Computed values

Tersoff (force field) gives ordered Ge0.625Si0.375 (space group #8) (-3% [010] uniaxial strain) a strain energy of 8.671 meV per atom and a longitudinal stress in uniaxial tension (+) or compression (−) of -4.200 GPa.